Simulation summary

a single Cu adatom on Cu(111) with Ti in a quarter of its top layer
functional: transition-state theory on RPBE with r²SCAN+rVV10's prefactor
remark: not checked against measurements; the added element's arrangement is assumed; the prefactor is assumed, and may be tenfold off
surface exchange rate per path for the adatom at 25 °C: 530 s⁻¹
surface exchange rate per path for the adatom at 100 °C: 48000 s⁻¹
surface exchange rate per path for the adatom at 250 °C: 8e+06 s⁻¹
surface exchange rate per path for the adatom at 400 °C: 1.4e+08 s⁻¹